First-principles data

The (10-10) surface of WZ aluminium arsenide (6.9 Å thick film) was studied in HSE, where its CBM depth below vacuum equals 3.55 eV. In the lab, AlAs (F-43m) shows an electron affinity of 3.5 eV (300 K).
Within HSE06@PBE, the (11-20) surface of rhombohedral SnGeSeTe in R3m, #160 (8.4 Å thick film) is found to have a CBM depth below vacuum of 3.82 eV.
Within r²SCAN, a two-dimensional (2D) nanosheet of orthorhombic SnO (tin(II) oxide) in Pmn2_1, #31 (2 ML) is found to have a CBM depth below vacuum of 3.05 eV. When SnO (P4/nmm) is measured, the electron affinity is 3.8 eV (printed film about 4 nm thick, UPS).
Within HSE06@PBE, the (11-20) surface of trigonal Al2CS in P3m1, #156 (3.4 Å thick film) is found to have a CBM depth below vacuum of 3.11 eV.